DFT results

| compound | symmetry | case | method | remark | result |
|---|---|---|---|---|---|
| Al8PAs5Sb2 | Pm | neutral Al vacancy (site 7 of 8), 64-atom cell | HSE06 | doubtful | total spin magnetic moment of the cell 3 μB |
| WV₆O₁₂ | R3̄ | neutral O-site vacancy (v_O) (4-fold site), 38-atom cell | HISS | - | total spin magnetic moment of the cell 26 μB; maximum local spin moment 1.822 μB |
| Bi3NbO7 | C2221 | neutral Nb vacancy, 44-atom cell | r²SCAN+D3(BJ) | - | total spin magnetic moment of the cell 1 μB; maximum local spin moment 0.142 μB |
| CuRbCs₄O₂Se | P4/mmm | F atom occupying an O lattice site (F_O), 1 in 8 | PBEsol | doubtful: the moment doesn't fit the electron count, so bands are partly filled on this k-mesh | total spin magnetic moment of the cell 0.558 μB; maximum local spin moment 0.006 μB |
| Na2YInI6 | R3 | Hg substituting for Na (site 2 of 2), 1 in 6 | r²SCAN | - | total spin magnetic moment of the cell 1 μB; maximum local spin moment 0.416 μB |
| SrI2 | R-3m | Se substituting for I (site 2 of 2), 1 in 16 | optB86b-vdW | - | total spin magnetic moment of the cell 1 μB; maximum local spin moment 0.448 μB |
| YInSe3 | R3c | neutral Y vacancy, 30-atom cell | AM05 | - | total spin magnetic moment of the cell 1 μB; maximum local spin moment 0.415 μB |
| Zn₂Hg₂S₃Se | Cm | Bi atom occupying a Se lattice site (Bi_Se), 1 in 4 | PBEsol | doubtful | total spin magnetic moment of the cell 0.185 μB; maximum local spin moment 0.038 μB |